DFT results

compound & symmetry & case & theory & remark & result \\
\hline
orthorhombic KInSe2 & Fdd2 & - & r2SCAN+rVV10 & - & magnetic moment 0.00 μB/atom \\
rhombohedral Sr2Hf7O16 & R-3 & - & r2SCAN, at 300 K with vibrations & - & vibrationally corrected r²SCAN volume at 300 K 12.64 A^3/atom \\
orthorhombic LaNiSn & Pnma & - & DFT (PBEsol) & - & shear modulus of elasticity 34 GPa; modulus of elasticity 89 GPa \\
monoclinic CdZnTe2 & C2/m & - & r2SCAN meta-GGA & - & K0 35 GPa \\
monoclinic Ag8Hg3Ge4MoO16 & C2 & (100) slab & r2SCAN meta-GGA & perhaps lowered by a distortion & surface energy σ 0.36 J/m^2 \\
Ba2GdNbO6 & I4/m & neutral O vacancy, O-rich & r2SCAN meta-GGA & - & energy of formation 6.53 eV \\
hexagonal Zr2Fe3Ge & P63/mmc & (20-21) slab & r2SCAN meta-GGA & - & surface energy σ 2.23 J/m^2 \\
Ag8Cu8Zn8Sn7TcSe32 & C2 & - & r2SCAN+rVV10 & - & ρ 5.77 g/cc; formation energy with respect to competing phases 55 meV/atom; E_coh 3.36 eV atom⁻¹; N(EF) 0.02 per eV per atom \\